crystal & case & theory & result & observed \\
\hline
FeB-type TiB & ε$_{biax}$ = -0.8% in the (001) plane & AM05 & density of states within about 0.2 eV of the Fermi energy 0.495 states/eV per atom & - \\
rock salt HfN & - & DFT (PBE) & density of states within about 0.2 eV of the Fermi energy 0.312 states/eV per atom; average band velocity magnitude at E$_F$ 10.66 10⁵ m/s; Voigt–Reuss–Hill shear modulus 154.6 GPa; E$_{VRH}$ 389.5 GPa; c$_{11}$ 585.5 GPa; c$_{12}$ 112.7 GPa & shear modulus = 202 GPa (cubic), Young's modulus = 498 GPa (rock salt, orientation average from single-crystal elastic constants), C11 = 679 GPa (rock salt), C12 = 119 GPa (rock salt) \\